Calculations on the (110) surface of LaPt (space group Fm-3m) (16.8 Å film) with HSE yield a work function of 3.10 eV.
With EAM (force field), we obtain for TaW4Mo (space group P2_1/m) (remark: without LO-TO splitting) a highest zone-center phonon frequency of 244 cm-1.
Calculations on the point defect Cd_Zn in Sc3ZnN2 (space group P6_3/mmc) (substituted fraction x = 1/8) with GGA-PBEsol yield a density of states within about 0.4 eV of the Fermi level of 0.514 states/eV per atom.
Calculations on the point defect Sc_Lu in LuO2 (space group C2/m) (substituted fraction x = 1/8) with SCAN+rVV10 (remark: doubtful: it includes the strain energy of another functional's geometry) yield a substitution energy of 0.19 eV.
Calculations on the (101) surface of Ca5Zn4Ga (space group P4/mmm) (thickness t = 14.2 Å) with GGA-PBEsol yield a density of states within about 0.2 eV of the Fermi level of 0.688 states/eV per atom.
Calculations on a film with its surfaces parallel to the (11-20) planes of BaTiF6 (approx. thickness 7 Å, Br instead of the outermost F) with GGA-PBEsol yield an ionization energy of 7.19 eV.
Calculations on the point defect V_S^{0} (next to 2 Cd and 3 Pb) in Pb3CdS4 (space group Imm2) (supercell size: 24 atoms) with DFT-LDA yield a computed widest gap near the Fermi level of 0.482 eV and a computed gap between filled and empty levels of 0.482 eV.
Calculations on HfZrBiSb (space group P-3m1) with HSE (remark: doubtful: it includes the strain energy of another functional's geometry) yield a formation energy of -0.52 eV/atom.
With GGA-PBEsol, we obtain for a neutral vanadium-on-Ir antisite defect (site 2 of 2) in VMoIr6 (space group P-6m2) (24-atom host supercell, chemical potentials taken from the elemental phases) a formation energy of 0.00 eV.
With r²SCAN+rVV10, we obtain for Sc substituting for As (6-fold site) in As2Se3 (space group C2/m) (1 in 12) a substitution energy of -4.61 eV.
Calculations on In7FeP8 (space group Fmm2) (close dopant pair) with MACE-MPA-0 (machine-learned potential) yield an interaction energy of the pair (negative for attraction) of 0.173 eV.
Calculations on the (010) surface of AgSn2As3 (space group Cc) (19.2 Å film) with HSE (remark: doubtful: it includes the strain energy of another functional's geometry) yield a surface energy of 0.50 J/m2.
Calculations on the (110) surface of MgZr2Rh (space group P4mm) (6.8 Å film) with GGA-PBEsol yield a work function of 3.88 eV.
With HISS, we obtain for the (100) surface of ordered AlP0.6Sb0.4 (space group Imm2) (thickness t = 8.1 Å) an ionization energy of 6.10 eV.
With PET-OMAD-S (machine-learned potential), we obtain for the (110) surface of RuRhZnSn (space group F-43m) (thickness t = 8.7 Å) a surface energy of 1.64 J/m2.
Calculations on the (110) surface of ZrTi2Nb2N5 (space group I4mm) (8.7 Å film) with HSEsol (remark: doubtful: it includes the strain energy of another functional's geometry) yield a surface energy of 1.49 J/m2.
Calculations on Pd3Se4 (space group I4_1/amd) with r²SCAN yield a density of states within about 0.4 eV of the Fermi level of 0.493 states/eV per atom.
Calculations on the (100) surface of Sr2CoTcO6 (space group I4/m) (thickness t = 5.5 Å) with MACE-MPA-0 (machine-learned potential) (remark: not the ground state) yield a surface energy of 0.77 J/m2.
With GGA-PBEsol, we obtain for TaTiCu3Ga (space group Amm2) (remark: doubtful: it relaxed to a cell whose proportions differ from the given one's by over 8%) a density of states within about 0.4 eV of the Fermi level of 0.920 states/eV per atom and an energy of mixing from Ti2Cu3Ga and Ta2Cu3Ga in the Cmmm structure of 15.94 meV/atom.
Calculations on the (100) surface of Fr2PtH2 (space group I4/mmm) (thickness t = 6.6 Å) with r²SCAN yield a work function of 2.40 eV.
With MACE-MPA-0 (machine-learned potential), we obtain for Cd substituting for Cu in LiCu2Si (space group Fm-3m) (1 in 16) a substitution energy of 1.00 eV.
With rev-vdW-DF2, we obtain for a two-dimensional (2D) nanosheet of InSbGeTe4 (space group R3m) (2L) (remark: doubtful) an ionization energy of 5.43 eV.
Calculations on V5Cr4Zn (space group P4/mmm) with GGA-PBEsol yield an elastic constant C33 of 318.6 GPa, an elastic constant C44 of 7.45 GPa and a Poisson's ratio (Hill average) of 0.426.
Calculations on rock-salt CaSe (space group Fm-3m) with vdW-DF3-opt2 yield a volume of 25.4 Å³/atom.
With vdW-DF3-opt2, we obtain for the (100) surface of Pd2Au3Sn2 (space group C2/m) (9.2 Å film) (remark: doubtful: it includes the strain energy of another functional's geometry) a surface energy of 1.05 J/m2.
Calculations on the (0001) surface of Ti6Bi2N (space group P-3m1) (14.4 Å film) with GGA-PBEsol yield a work function of 4.00 eV.
Calculations on FePtMn3Ni3 (space group Pm) with r²SCAN (remark: doubtful: the cells may differ in a second way, such as a distortion that only some of them made, so their differences needn't come from the stated change) yield a net magnetic moment of 1.99 μB/atom.
With r²SCAN, we obtain for AuInBi (space group R-3m) a density of states within about 0.2 eV of the Fermi level of 0.348 states/eV per atom.
With HSE, we obtain for ordered Ni2Cu2Al0.5In2.5 (space group Amm2) (remark: doubtful: it includes the strain energy of another functional's geometry) an energy of mixing from Ni2Cu2Al3 and Ni2Cu2In3 in the I4mm structure of 22.38 meV/atom.
Calculations on the point defect Co_Bi in GeBi2Te4 (space group R-3m) (substituted fraction x = 1/8) with HSE yield a computed widest gap near the Fermi level of 0.947 eV and a computed gap between filled and empty levels of 0.947 eV. In experiments on undoped GeBi2Te4 (R-3m), the band gap is 0.2 eV (0 K).
With r²SCAN, we obtain for the (110) surface of Ba4Mg5Y (space group P4/mmm) (thickness t = 11.6 Å) a surface energy of 0.49 J/m2.
Calculations on the (110) surface of CaZnIn4 (space group Cmcm) (4.3 Å film) with DFT-LDA yield a work function of 3.82 eV.